Computed values

Task: estimate the PBE+U result for EuPdSi3 (Cmmm).
Answer: largest local magnetic moment (spin contribution) 6.680 μB